Computed values

HSE06 + Boltzmann transport with a constant mean free path predicts that Rh₅Si₃ (space group Pbam, no. 55) (crystal structure from r2SCAN, cell edges c, a, b in order of increasing length) (remark: the same calculation in r2SCAN missed its lab check) has an apparent carrier concentration from the magnitude of the mean Hall coefficient at 295 K of 4.25 ×10²² cm⁻³ and a Hall mobility μ_H at 295 K per nanometer of mean free path of 0.766 cm2/V·s.
r²SCAN with spin–orbit coupling + Boltzmann transport with a constant mean free path predicts that cubic rhenium trioxide (r2SCAN lattice parameters and atomic positions) (remark: the same calculation in r2SCAN missed its lab check) has an apparent carrier concentration from the magnitude of the mean Hall coefficient at 295 K of 2.53 ×10²² cm⁻³ and a Hall mobility μ_H at 295 K per nanometer of mean free path of 1.84 cm2/V·s.
LAK + Boltzmann transport with a constant mean free path gives ZrRhGa (space group P6̄2m, no. 189) (r2SCAN lattice parameters and atomic positions) (remark: the same calculation in r2SCAN missed its lab check; so anisotropic that a polycrystal's value can lie far from the mean) an apparent carrier concentration from the magnitude of the mean Hall coefficient at 295 K of 4.67 ×10²² cm⁻³ and a Hall mobility μ_H at 295 K per nanometer of mean free path of 0.740 cm2/V·s.
r²SCAN with spin–orbit coupling + Boltzmann transport with a constant mean free path predicts that YIrGe2 (space group Immm) (r2SCAN structure, axes a < b < c) (remark: the same calculation in r2SCAN missed its lab check; so anisotropic that a polycrystal's value can lie far from the mean) has an apparent carrier concentration from the magnitude of the mean Hall coefficient at 295 K of 1.37 ×10²² cm⁻³ and a Hall mobility μ_H at 295 K per nanometer of mean free path of 1.70 cm2/V·s.
PBEsol + Boltzmann transport with a constant mean free path predicts that η-Nb₃Ni₂Si (r2SCAN lattice parameters and atomic positions) (remark: the same calculation in r2SCAN missed its lab check; may not be converged) has an apparent carrier concentration from the magnitude of the mean Hall coefficient at 295 K of 1.01 ×10²² cm⁻³ and a Hall mobility μ_H at 295 K per nanometer of mean free path of 2.44 cm2/V·s.
PBEsol + Boltzmann transport with a constant mean free path predicts that LaRhIn2 (space group Cmcm) (r2SCAN structure, axes a < c < b) (remark: the same calculation in r2SCAN missed its lab check) has an apparent carrier concentration from the magnitude of the mean Hall coefficient at 295 K of 3.86 ×10²² cm⁻³ and a Hall mobility μ_H at 295 K per nanometer of mean free path of 0.837 cm2/V·s.
r²SCAN + Boltzmann transport with a constant mean free path gives Pd₅InSe (space group P4/mmm, no. 123) (r2SCAN lattice parameters and atomic positions) (remark: this method missed its lab check) an apparent carrier concentration from the magnitude of the mean Hall coefficient at 295 K of 1.20 ×10²² cm⁻³ and a Hall mobility μ_H at 295 K per nanometer of mean free path of 2.73 cm2/V·s.
PBEsol + Boltzmann transport with a constant mean free path gives LuPd₂Ge (space group Pnma, no. 62) (r2SCAN-relaxed structure, c < b < a) (remark: the same calculation in r2SCAN missed its lab check) an apparent carrier concentration from the magnitude of the mean Hall coefficient at 295 K of 1.19 ×10²² cm⁻³ and a Hall mobility μ_H at 295 K per nanometer of mean free path of 1.66 cm2/V·s.